monoclinic InAl5Sb6 (space group No. 6) / HSE03 / theoretical widest gap near the Fermi level 1.510 eV / theoretical gap between filled and empty levels 1.510 eV
PtGeTe (space group Pca21), (010) surface, 6.3 Å film / GGA-PBEsol / electron affinity 4.59 eV
TaNb2WS8 (space group Pmm2), Sb substituting for S (next to 1 Nb and 2 Ta), 1 in 16 / r2SCAN+rVV10 / lattice constant a 3.278 Å / lattice constant b 12.66 Å / lattice constant c 5.676 Å / mean distance from the doped site to its 3 nearest neighbours 2.942 Å / change in volume per atom 1.523 %
monoclinic silver chromium thiophosphate (space group No. 13) / HSE (remark: not the ground state) / mean electron effective mass 1.33 electron masses
tetragonal Ir2RhAl3 (space group No. 123), neutral Al_Ir center, pure-element reservoirs, 24-atom supercell / r²SCAN / formation energy 2.58 eV
MnPd10 (space group C2/m) / GGA-PBEsol / lattice constant a 13.94 Å / lattice constant b 3.866 Å / lattice constant c 6.116 Å / density 11.69 g/cm³ / mean distance to the nearest neighbour 2.705 Å / β of the conventional cell 105.3 °
trigonal Ti2SnS6 (space group No. 162), Bi_Ti center, sublattice concentration 1/6 / DFT-LDA (remark: doubtful: it includes the strain energy of another functional's geometry) / substitution energy 4.28 eV
orthorhombic BaBi2O6 (space group No. 70), (010) face, 8.1 Å slab / HSE / electron affinity 4.61 eV